compound	system	functional	²⁷Al C_Q [MHz]	net spin within the atom's Voronoi cell [electrons]
corundum (alumina)	N replacing O paired with N replacing O, charge +1, spin 1/2, about C1 symmetry, nucleus: Al with 5 O at 1.84 to 1.98 Å and 1 N at 2.00 Å, 2.83 Å from the atom with the most spin	PBEsol on HSE06 geometries	2.74	0.033
AlN (aluminum nitride)	Ge replacing N, charge +1, spin 1, about Cs symmetry, nucleus: Al with 3 N at 1.84 to 1.87 Å and 1 Ge at 2.32 Å, 2.32 Å from the atom with the most spin, mean of 2 alike	PBEsol on HSE06 geometries	9.30	0.115
Si (silicon)	substitutional Al paired with Co in an interstitial position, charge 0, spin 1, about C3v symmetry, nucleus: Al with 4 Si at 2.38 to 2.47 Å and 1 Co at 2.42 Å, part of the defect, 2.42 Å from the atom with the most spin	DD-PBE0 on HSE06 geometries	-11.4	0.073
GaN (gallium nitride)	Al replacing Ga paired with a Ga-site vacancy, charge 0, spin 3/2, about Cs symmetry, nucleus: Al with 4 N at 1.87 to 1.91 Å, part of the defect, 4.7 Å from the atom with the most spin	r2SCAN on HSE06 geometries	3.04	-0.001